| Formula | Symmetry | Case | Method | r²SCAN adsorption energy of F [eV] |
|---|---|---|---|---|
| Mo19N27 | P31m | (0001) surface, slab: large | r²SCAN | -1.57 |
| FeTiN$_{2}$ | R$\bar{3}$m, No. 166 | (10$\bar{1}$7) surface plane, slab: large | r²SCAN | -1.92 |
| NiPd | R$\bar{3}$m, No. 166 | (0001) surface plane, slab: large | r²SCAN | 0.45 |
| CeZrC$_{2}$ | R$\bar{3}$m, No. 166 | (10$\bar{1}$4) surface plane, slab: large | r²SCAN | -1.37 |
| FeAuB | Cmcm | (010) surface, slab: large | r²SCAN | 0.52 |
| Co$_{5}$Au$_{2}$Al$_{6}$ | I4/mmm, No. 139 | (110) surface plane, slab: large | r²SCAN | -1.04 |
| PdTi$_{8}$As$_{4}$Te$_{8}$ | R$\bar{3}$m, No. 166 | (10$\bar{1}$7) surface plane, slab: large | r²SCAN | -1.35 |
| Ni$_{2}$IrPt$_{2}$ | P2/m, No. 10 | (001) surface plane | r²SCAN | -0.23 |
| GaZr$_{4}$Sn$_{3}$Te$_{2}$Se$_{2}$ | P2$_{1}$/m, No. 11 | (001) surface plane | r²SCAN | -0.82 |
| NiAs-type NiTe | P63/mmc | (10-11) surface, slab: large | r²SCAN | 0.32 |
| Ti$_{3}$Ag$_{2}$Al$_{4}$ | P$\bar{3}$m1, No. 164 | (0001) surface plane | r²SCAN | -2.31 |
| ZrIn | Cmcm | slab: large | r²SCAN | -1.36 |
| Ti$_{3}$Au$_{4}$C$_{2}$ | P$\bar{3}$m1, No. 164 | (0001) surface plane, slab: large | r²SCAN | 0.73 |
| L12 Pd$_{3}$Cu | - | (111) surface plane, slab: large | r²SCAN | 0.17 |
| Ti$_{3}$Pt$_{2}$C$_{2}$ | R$\bar{3}$m, No. 166 | (01$\bar{1}$8) surface plane, slab: large | r²SCAN | -1.90 |
| Zr$_{4}$Au$_{2}$C$_{3}$ | P4/mmm, No. 123 | (001) surface plane | r²SCAN | -0.89 |